With r2SCAN+rVV10, we obtain for P15Rb [P-1] an electron mass within layers of 0.93 m_e, an electron density of states mass of 1.2 m_e, an effective density of conduction states at 300 K of 3.1e+19 per cm³, a distance to the next conduction band of 0.14 eV, a hole mass of 3.6 m_e and a hole mass within layers of 2.8 m_e.
Calculations on F6In2Zr [C2/m] with r2SCAN+rVV10 yield an electron mass within layers of 1.6 m_e, an electron density of states mass of 3.9 m_e, an effective density of conduction states at 300 K of 1.9e+20 per cm³, a distance to the next conduction band of 0.52 eV, a hole mass of 1.1 m_e and a hole mass within layers of 1.3 m_e.
Calculations on GaAl2Te3 [C2/m] with r2SCAN+rVV10 yield an electron mass within layers of 0.44 m_e, an electron density of states mass of 1.1 m_e, an effective density of conduction states at 300 K of 2.8e+19 per cm³, a distance to the next conduction band of 0.00 eV, a hole mass of 0.85 m_e and a hole mass within layers of 1.1 m_e.
With r2SCAN+rVV10, we obtain for AgCl4Y [P2/m] an electron mass within layers of 1.0 m_e, an electron density of states mass of 4.8 m_e, an effective density of conduction states at 300 K of 2.6e+20 per cm³, a distance to the next conduction band of 0.67 eV, a hole mass of 3.1 m_e and a hole mass within layers of 2.1 m_e.